DFT results

crystal, space group, system, method, remark, result
ordered Hf0.5Zr0.5O2, Pc, "C_O-Ta_Hf, ferroelectric orthorhombic phase with alternating (001) planes of Hf and Zr, q = -1, at the O site neighboring 2 Hf at 2.12–2.24 Å and 2 Zr at 2.15–2.26 Å", r²SCAN, such values missed their lab check, initial-state O 1s binding-energy shift from the perfect crystal (one atom 3.3 Å from the defect's centre) -0.19 eV; initial-state O 1s binding-energy shift from the perfect crystal (mean over 2 atoms 3.4 Å from the defect's centre) -0.21 eV; initial-state O 1s binding-energy shift from the perfect crystal (one atom 3.5 Å from the defect's centre) -0.21 eV; initial-state O 1s binding-energy shift from the perfect crystal (one atom 3.9 Å from the defect's centre) -0.22 eV; initial-state O 1s binding-energy shift from the perfect crystal (one atom 4.7 Å from the defect's centre) -0.25 eV; initial-state O 1s binding-energy shift from the perfect crystal (one atom 4.9 Å from the defect's centre) -0.26 eV
C-type Y2O3, -, "Si_Y-H_i, q = +2, 6-fold coordinated Y site, host Y–O bond lengths 2.25–2.33 Å", r²SCAN, such values missed their lab check, initial-state O 1s binding-energy shift from the perfect crystal (one atom 3.8 Å from the defect's centre) 0.49 eV; initial-state O 1s binding-energy shift from the perfect crystal (one atom 3.9 Å from the defect's centre) 0.52 eV; initial-state O 1s binding-energy shift from the perfect crystal (one atom 4.0 Å from the defect's centre) -0.12 eV